First-principles data

We ran HSE06 on r2SCAN geometries on an O atom (bonded to 3 In and 1 Zn; 3.60 Å from the defect) at an O vacancy (charge 0; the missing O was bonded to 1 In and 2 Zn; nearest metals Zn at 1.6 Å, Zn at 1.6 Å, In at 1.8 Å, In at 3.1 Å and In at 3.6 Å) in amorphous indium-zinc oxide (5:1 In:Zn) (remark: such values missed their lab check; a learned potential made the glass) and found that its ¹⁷O C_Q is 2.66 MHz.
We ran RPBE//rev-vdW-DF2 on the reaction Si3H8* → SiH3SiH2SiH2* + H* on Si-terminated C54-TiSi2(111) precovered with 3.9 (Cp) per nm² (1.82 nm² cell) (remark: the layer has a lower arrangement that the search missed; the barrier may be too high, as the path starts above the reactants' lowest state; the barrier may be too low, as DFT didn't follow the whole path; it binds differently on the clean surface; the clean surface's cell may differ in width) and found that its ΔE$_{a}$,app (covered − clean), with gas-phase reference states is 2.48 eV.
We ran PBEsol ΔSCF on r2SCAN+rVV10 geometries on a surface O atom (bonded to Zn, and to C of the adsorbate; accepting an H bond from O; 0.6 Å above the adsorbate-free surface's top heavy atom) beside intact adsorbed hexafluoroacetylacetone (enol) on hydroxylated w-ZnO(0001) with a bridging OH coverage of 5.6 nm⁻² (coverage 0.92 per nm²) (remark: its lab check passed, but had no case like this; the slab has an unscreened polarization field; the slab's own field lowers the top's lines by roughly 0.2 eV against the substrate's; a bond of the surface opens) and found that its O 1s BE (vs. E$_{vac}$ of the adsorbate-free surface, one-point calibration to experiment) is 534.32 eV and its E$_{B}$(O 1s) − E$_{B}$(substrate O 1s) is 0.79 eV.
When Ca-substituted polar orthorhombic Hf$_{0.75}$Zr$_{0.25}$O$_{2}$ with Ca on 6.25% of cation sites and 3.12% of the O sites vacant to compensate it (stress-free, one quasi-random Hf23Zr7Ca2O62 cell, uniform polarization reversal with the polar and spacer layers swapping roles) is calculated with DFT-LDA (remark: the same calculation in r2SCAN+rVV10 missed its lab check; real films switch at far lower fields), the intrinsic coercive field from max. dE/dP along the path, forward switching is 9.0 MV/cm and the intrinsic coercive field from the maximum slope of the switching path, backward is 3.7 MV/cm.